Computed values

r²SCAN+D4 gives ZnGa₅Se₆ (P3̄m1) an average in-plane electron effective mass of 0.14 m_0.

r²SCAN+rVV10 predicts that GaGeSe (P3̄m1) has an average in-plane electron effective mass of 0.14 m_0.

r²SCAN+rVV10 gives LaMgAsI2 (P3m1) an average in-plane electron effective mass of 0.78 m_0.

r²SCAN+D4 predicts that ZnGaSe2 (P3m1) has an average in-plane electron effective mass of 0.15 m_0.

r²SCAN+rVV10 predicts that YInS3 (R3m) has an average in-plane electron effective mass of 0.23 m_0.